Calculated properties

ωB97M-V/SMD//B3LYP-D4 gives Cd–Se bond cleavage in Cd(OH)(H$_2$O)$_2$-SeH (a cluster model of CdSe) by HCl in aqueous solution (3 further explicit waters, etchant at 1 mol/L, its parts already together, a path on which the metal first binds the new group) (remark: this method missed its lab check; the metal has fewer neighbors than in many solids, so may react far more easily than its film; the metal may hold too few waters; ωB97M-V's barriers on metals are below measured ones) a Gibbs energy barrier at 25 °C (largest rise from the reactants or any minimum reached first) of 47.8 kJ/mol and a log10 of the Eyring rate per bond in s⁻¹ (25 °C, 1 mol/L of preassociated etchant) of 4.4.